Compound	Theory	Remark	Migration barrier of the Mg_Rh–V_Rh complex in the [1-10] direction [eV]	Migration barrier of the Mg_Rh–V_Rh complex in the [11-4] direction [eV]	Em(Mg_i) along [1-10], interstitial or interstitialcy [eV]	Em(Mg_i) along [11-4], interstitial or interstitialcy [eV]
Mg diffusion along the Σ9 (221)[1-10] symmetric tilt grain boundary in fcc Rh	RPBE	the same calculation in r2SCAN missed its lab check	1.40	1.89	0.53	1.19